First-principles data

| Crystal | System | Method | Remark | Shortest bond length Ru-Al [Å] | Longest bond length Ru-Al [Å] | Shortest bond length Ru-Ru [Å] | Longest bond length Ru-Ru [Å] | Bond length Ru-Al (to the adsorbate) [Å] |
|---|---|---|---|---|---|---|---|---|
| clean RuAl(110) surface | surface Ru atom (bonded to 6 Al and 4 Ru, and to Al of the adsorbate; level with the adsorbate-free surface's top heavy atom) beside reacted AlMeCl2 (split into CH3AlCl (on Ru) and Cl (on Al and Ru)), surface coverage 1.00 nm⁻² | r2SCAN+rVV10 | other products may be lower | 2.55 | 2.61 | 2.80 | 3.14 | 2.44 |